[r2SCAN meta-GGA] amorphous In-Ga-Zn oxide (In:Ga:Zn = 4:2:3), O atom (bonded to 3 In at 2.08 to 2.15 Å), defect-free, quenched sample 2 (remark: such values missed their lab check; a learned potential made the glass): oxygen-17 quadrupolar coupling C_Q = 5.34 MHz, quadrupolar asymmetry = 0.23
[r2SCAN+rVV10] amorphous Al₂O₃ surface bearing 7.2 OH groups per nm², reaction Mo(CO)6 → Mo(CO)5* + CO at a full inhibitor layer of isopropanol (bound by iPrOH + OH* → C3H7O* + H2O; 3.6 per nm²), less one molecule per cell,, 1.11 nm² of surface per supercell (remark: one patch of a glass that a learned potential made; the slab has a lower form): reacting Mo···O separation at the transition state = 2.85 Å, reacting Mo···C separation at the transition state = 2.98 Å